Calculated properties

[r2SCAN] monoclinic Bi5AlGeO12 (C2, No. 5): net moment = 0.00 μB/atom
[r2SCAN+rVV10] Sm2BiO2 (I4/mmm) (remark: 4f moments left out): net moment = 0.00 μB/atom
[PBE0] cubic Mg3HgS4 (P-43m, No. 215): net moment = 0.00 μB/atom
[r2SCAN] tetragonal PbBi2O6 (P42/mnm, No. 136): net moment = 0.00 μB/atom
[PBEsol] trigonal Hf36CuSn18P17 (P-3m1, No. 164): net moment = 0.00 μB/atom
[r2SCAN+rVV10] NaTl-type NaIn: net moment = 0.00 μB/atom
[r2SCAN] Ca3ZrSi2O9 (P21/c): net moment = 0.00 μB/atom
[r2SCAN] tetragonal Ta4BeAl (P4/mcc, No. 124): net moment = 0.00 μB/atom
[r2SCAN] monoclinic La2C2S (C2/c, No. 15): net moment = 0.00 μB/atom
[PBEsol] orthorhombic Y3Al4 (Immm, No. 71) (remark: the magnetic order is undecided): net moment = 0.09 μB/atom
[r2SCAN] GdIn3 (Pm-3m): net moment = 0.00 μB/atom
[r2SCAN+U] orthorhombic Mg11Mn2O13 (Immm, No. 71): net moment = 0.00 μB/atom
[r2SCAN] orthorhombic TmCoSi2 (Cmcm, No. 63) (remark: 4f moments left out): net moment = 0.00 μB/atom
[r2SCAN] tetragonal NiPt2Zn (P4/mmm, No. 123): net moment = 0.30 μB/atom
[r2SCAN] orthorhombic KHf2N3 (Cmcm, No. 63): net moment = 0.00 μB/atom
[r2SCAN+rVV10] tetragonal Si2H2S3 (P-421c, No. 114): net moment = 0.00 μB/atom
[r2SCAN] AgInSiS4 (I-4): net moment = 0.00 μB/atom
[r2SCAN] rhombohedral MgTi3Ni4 (R-3m, No. 166) (remark: the magnetic order is undecided): net moment = 0.00 μB/atom
[r2SCAN] tetragonal Ba3Ce2O7 (I4/mmm, No. 139): net moment = 0.00 μB/atom
[r2SCAN+U] Ti5OsNb18O36 (P3) (remark: the magnetic order is undecided): net moment = 0.03 μB/atom
[r2SCAN] BiF4 (I41/amd): net moment = 0.00 μB/atom
[r2SCAN] monoclinic TiV5C4 (C2/m, No. 12) (remark: the magnetic order is undecided): net moment = 0.04 μB/atom
[r2SCAN] CsCl-type NdZn (remark: 4f moments left out): net moment = 0.00 μB/atom
[r2SCAN] hexagonal SrAgP (P63/mmc, No. 194): net moment = 0.00 μB/atom
[PBEsol] rhombohedral Zr3N2 (R-3c, No. 167): net moment = 0.00 μB/atom
[r2SCAN+rVV10] monoclinic Cd2Zn3S5 (C2, No. 5): net moment = 0.00 μB/atom
[r2SCAN] monoclinic Mg3TeSe2 (Cc, No. 9): net moment = 0.00 μB/atom
[HSEsol] hexagonal Al3BC (P63cm, No. 185): net moment = 0.00 μB/atom
[r2SCAN+rVV10] tetragonal BaAg2SnS4 (I-42m, No. 121): net moment = 0.00 μB/atom
[r2SCAN] cubic Ba2SrTeO6 (Fm-3m, No. 225): net moment = 0.00 μB/atom
[r2SCAN] tetragonal Ga2SiTe (P-4m2, No. 115): net moment = 0.00 μB/atom
[r2SCAN] monoclinic La2C2F (C2/c, No. 15): net moment = 0.00 μB/atom